α-cristobalite SiO$_2$(101) with a surface NH$_2$ density of 4.9 nm⁻², band of the scissor of NH2 bonded to Si (7 modes per cell) at the reacting site before the step N-H* + HfCl4 → N-HfCl3* + HCl, cell area 1.6 nm² / rev-vdW-DF2 (remark: not checked against measurements; one of several forms of this termination) / infrared intensity (per cell, field normal to the surface) 150 km/mol
clean Si(001)-2×1, band of the scissor of SiH2 bonded to Cl and Si (one mode per cell) at the reacting site after the step SiH3Cl(g) → SiH2Cl* + H* (at the two atoms of one dimer (bare Si and bare Si)), 2.4 nm² cell / rev-vdW-DF2 (remark: not checked against measurements; the product may have lower forms) / infrared intensity (per cell, field normal to the surface) 24 km/mol
H-terminated Si$_{0.5}$Ge$_{0.5}$(100)-(2×1) (one H per dimer atom), band of the bend of SiH bonded to three Ge (mixed with the bend of SiH bonded to two Ge and Si; 2 modes per cell) at the reacting site before the step Si-H* + Hf(NMe2)4 → Si-Hf(NMe2)3* + HNMe2, cell area 1.2 nm² / r2SCAN+rVV10 (remark: not checked against measurements; this method's intensities are noisy on Si and Ge, and weak ones by twofold or more; one random arrangement of the alloy) / infrared intensity (per cell, field normal to the surface) 0.1 km/mol
hydroxylated (0001) surface of α-Al$_2$O$_3$ at a bridging OH coverage of 15.3 nm⁻², band of the O-H stretch of weakly hydrogen-bonded OH bonded to two Al and Mo (one mode per cell) at the reacting site after the step O-H* + O-MoF5* → (O)2MoF4* + HF (earlier: MoF6 binds at O-H and loses F as HF), cell area 1.4 nm² / rev-vdW-DF2 (remark: not checked against measurements; the product may have lower forms) / infrared intensity (per cell, field normal to the surface) 1.1 km/mol
hydroxylated monoclinic HfO2(-111), with 2.3 terminal OH and 2.3 bridging OH per nm², band of the bend of OH bonded to Hf (3 modes per cell) at the reacting site before the step O-H* + HfI4 → O-HfI3* + HI, 1.3 nm² cell / DFT-PBEsol (remark: not checked against measurements) / infrared intensity (per cell, field normal to the surface) 61 km/mol
fully passivated Ge(100)-2×1 with one OH on each dimer atom along one side of the row and one H on each along the other, band of the bend of GeH bonded to three Ge (the higher in wavenumber of 2 such; one mode per cell) at the reacting site after the step O-H* + Hf(NMe2)4 → O-Hf(NMe2)3* + HNMe2, cell area 1.3 nm² / r2SCAN+rVV10 (remark: not checked against measurements; this method's intensities are noisy on Si and Ge, and weak ones by twofold or more; the product may have lower forms) / infrared intensity (per cell, field normal to the surface) 1.2 km/mol
pristine β-Si$_3$N$_4$(0001), band of the C-C stretch of CH3 bonded to C (mixed with the rock of CH3 bonded to C; the lower in wavenumber of 2 such; one mode per cell) at the reacting site after the step Hf(NEtMe)4 → Hf(NEtMe)3* + NEtMe*, cell area 1.5 nm² / DFT-PBEsol (remark: not checked against measurements; the product may have lower forms; rough, from few k-points) / infrared intensity (per cell, summed over both in-plane directions) 69 km/mol
(10$\bar{1}$0) surface of AlN with one NH$_2$ group bonded to each outermost aluminum and one hydrogen atom to each outermost nitrogen, band of the torsion of NH2 bonded to Al (mixed with the rock of NH2 bonded to Al; wag of NH2 bonded to Al; one mode per cell), cell area 0.9 nm² / DFT-PBEsol (remark: not checked against measurements) / infrared intensity (per cell, field normal to the surface) 13 km/mol
hydroxylated hexagonal La$_2$O$_3$(0001) surface with 10.0 OH/nm², band of the bend of OH bonded to three La (the 2nd highest in wavenumber of 6 such; one mode per cell), cell area 1.2 nm² / DFT-PBEsol (remark: not checked against measurements; one of several forms of this termination; rough, from few k-points) / infrared intensity (per cell, summed over both in-plane directions) 94 km/mol
fluorinated MgO(111), with 13.1 bridging F per nm², band of the antisymmetric Mg-F stretch of F bonded to three Mg (mixed with the motion of the slab's own bonds; 15 modes per cell), 0.9 nm² cell / r2SCAN+rVV10 (remark: not checked against measurements) / infrared intensity (per cell, field normal to the surface) 0.0 km/mol
Mo(110), with half a layer of O in threefold hollows (2×1), band of the antisymmetric Mo-O stretch of O bonded to three Mo (the higher in wavenumber of 2 such; 8 modes per cell), cell area 1.1 nm² / DFT-PBEsol (remark: not checked against measurements) / infrared intensity (per cell, field normal to the surface) 0.7 km/mol
clean W(110) surface, band of the in-plane vibration of H bonded to three W (the lower in wavenumber of 2 such; one mode per cell) at the reacting site before the step Cl* + H* → HCl (earlier: HCl dissociates at a bond to H), cell area 1.1 nm² / rev-vdW-DF2 (remark: not checked against measurements) / infrared intensity (per cell, field normal to the surface) 0.0 km/mol